First-principles data

Co₃CdP₈O₂₄ (C2) | r2SCAN+U | net magnetization 0.00 μB/atom
KNa2PuI6 (R3) | r2SCAN+U | net magnetization 0.50 μB/atom